Simulation summary

[r²SCAN+rVV10] Si(100)-(2×1), with one OH and one H on each dimer, and every OH on the same side of the row, Al atom (bonded to 3 C, and to O of the surface) of intact adsorbed AlMe3, coverage 0.85 per nm² (remark: at best metastable, as a reacted form is lower): shortest bond length Al-C = 1.97 Å, longest bond length Al-C = 1.99 Å, bond length Al-O (to the surface) = 1.95 Å, height above the adsorbate-free surface's top heavy atom = 1.5 Å
[r²SCAN+rVV10] (2×1)-reconstructed Si0.5Ge0.5(100) with each dimer atom capped by a single H, Al atom (in C4H10Al; bonded to 2 C, and to Ge of the surface) of reacted AlEt3 (split into C4H10Al (on Ge) and C2H5 (on Si)), coverage 0.82 per nm² (remark: one random arrangement of the alloy; other products may be lower): shortest bond length Al-C = 1.96 Å, longest bond length Al-C = 1.97 Å, bond length Al-Ge (to the surface) = 2.48 Å, height above the adsorbate-free surface's top heavy atom = 2.5 Å
[r²SCAN+rVV10] CH3-terminated amorphous SiO2 (4.1 Si-CH3 nm⁻²), Al atom (bonded to 3 C, and to O of the surface) of intact adsorbed AlMe3, coverage 0.69 per nm² (remark: one small patch, and a learned potential made the glass; at best metastable, as a reacted form is lower): shortest bond length Al-C = 1.97 Å, longest bond length Al-C = 1.98 Å, bond length Al-O (to the surface) = 2.11 Å, height above the adsorbate-free surface's top heavy atom = 0.6 Å
[r²SCAN+rVV10] pristine α-Al2O3(0001), Al atom (bonded to 3 C, and to 3 O of the surface) of intact adsorbed AlMe3, coverage 0.73 per nm² (remark: at best metastable, as a reacted form is lower): shortest bond length Al-C = 2.24 Å, longest bond length Al-C = 2.25 Å, bond length Al-O (to the surface) = 1.91 Å, height above the adsorbate-free surface's top heavy atom = 1.1 Å
[r²SCAN+rVV10] clean NiSi(010) surface (indexed in Pnma with b as the shortest axis), Al atom (bonded to 3 C, and to 2 Ni of the surface) of intact adsorbed AlEt3, coverage 0.89 per nm² (remark: the thin slab distorts; the surface is metastable, as it has a lower form; at best metastable, as a reacted form is lower): shortest bond length Al-C = 1.98 Å, longest bond length Al-C = 2.21 Å, shortest bond length Al-Ni (to the surface) = 2.45 Å, longest bond length Al-Ni (to the surface) = 2.59 Å, height above the adsorbate-free surface's top heavy atom = 2.3 Å
[r²SCAN+rVV10] clean m-HfO2(-111), Al atom (bonded to 3 C, and to O of the surface) of intact adsorbed AlEt3, coverage 0.76 per nm²: shortest bond length Al-C = 1.98 Å, longest bond length Al-C = 2.11 Å, bond length Al-O (to the surface) = 1.78 Å, height above the adsorbate-free surface's top heavy atom = 1.7 Å
[r²SCAN+rVV10] pristine iridium (111) substrate, Al atom (bonded to 2 C and Cl, and to 3 Ir of the surface) of intact adsorbed AlMe2Cl, coverage 0.98 per nm² (remark: partly dissociated, with a bond stretched by over 18%): shortest bond length Al-C = 1.94 Å, longest bond length Al-C = 2.30 Å, bond length Al-Cl = 2.27 Å, shortest bond length Al-Ir (to the surface) = 2.46 Å, longest bond length Al-Ir (to the surface) = 2.94 Å, height above the adsorbate-free surface's top heavy atom = 2.1 Å
[r²SCAN+rVV10] Ru(0001) with a quarter monolayer of atomic oxygen adsorbed at hcp hollows in a (2×2) arrangement, Al atom (in C2H6Al; bonded to 2 C, and to O and 2 Ru of the surface) of reacted AlMe3 (split into C2H6Al (on O and Ru) and CH3 (on Ru)), coverage 0.99 per nm² (remark: other products may be lower): shortest bond length Al-C = 1.95 Å, longest bond length Al-C = 1.99 Å, bond length Al-O (to the surface) = 1.84 Å, shortest bond length Al-Ru (to the surface) = 2.50 Å, longest bond length Al-Ru (to the surface) = 2.91 Å, height above the adsorbate-free surface's top heavy atom = 1.1 Å
[r²SCAN+rVV10] clean NiAl(110) surface, Al atom (bonded to 3 C, and to 2 Ni and Al of the surface) of intact adsorbed AlEt3, coverage 1.08 per nm²: shortest bond length Al-C = 2.00 Å, longest bond length Al-C = 2.23 Å, shortest bond length Al-Ni (to the surface) = 2.66 Å, longest bond length Al-Ni (to the surface) = 2.69 Å, bond length Al-Al (to the surface) = 2.70 Å, height above the adsorbate-free surface's top heavy atom = 2.1 Å
[r²SCAN+rVV10] bare amorphous InGaZnO4, Al atom (bonded to 3 C, and to O of the surface) of intact adsorbed AlMe3, coverage 0.86 per nm² (remark: one small patch, and a learned potential made the glass; at best metastable, as a reacted form is lower): shortest bond length Al-C = 1.95 Å, longest bond length Al-C = 2.11 Å, bond length Al-O (to the surface) = 1.80 Å, height above the adsorbate-free surface's top heavy atom = 1.1 Å
[r²SCAN+rVV10] pristine cobalt (0001) substrate, Al atom (in C4H10Al; bonded to 2 C, and to 3 Co of the surface) of reacted AlEt3 (split into C4H10Al (on Co) and C2H5 (on Co)), coverage 1.19 per nm² (remark: other products may be lower): shortest bond length Al-C = 1.98 Å, longest bond length Al-C = 2.03 Å, shortest bond length Al-Co (to the surface) = 2.49 Å, longest bond length Al-Co (to the surface) = 2.50 Å, height above the adsorbate-free surface's top heavy atom = 2.1 Å